{"formula": "monoclinic hafnium dioxide", "case": "iridium incorporated on the hafnium sublattice (Ir_Hf), spin magnetic moments of 0 and 1 μB in charge states -5 and -6, respectively, metastable in charge state -5", "xc": "DD-r²SCAN", "remark": "the same atoms are lower as another defect; an unsure charge correction; the carrier changes its orbital on the way; such barriers missed their lab check, and real ones can be far lower", "classical capture barrier from the configuration-coordinate curves (electron capture at charge -5) [eV]": 0.18, "Marcus capture barrier (electron capture at charge -5) [eV]": 0.14}
{"formula": "otherwise H-covered Si(001)-2×1", "case": "band of the rock of CH3 bonded to Si (mixed with the wag of SiH2 bonded to C and Ge; Si-C stretch of CH3 bonded to Si; the lower in wavenumber of 2 such; one mode per cell) at the reacting site after the step SiH3CH3(g) → SiH2CH3* + H* (at the two atoms of one dimer (bare Ge and bare Ge)), 2.4 nm² cell", "xc": "r²SCAN+rVV10", "remark": "the product may have lower forms", "harmonic wavenumber [cm-1]": 673, "harmonic wavenumber with D in place of H [cm-1]": 497}